Simulation summary

- Zn2CdMg3O6 [Cm]: PBEsol+D3(BJ) (remark: doubtful) mh* (harmonic average over directions) 0.943 m_0
- AgRb5Te3 [P-62m], at a pressure of 4 GPa: GLLB-SC mh* (harmonic average over directions) 1.077 m_0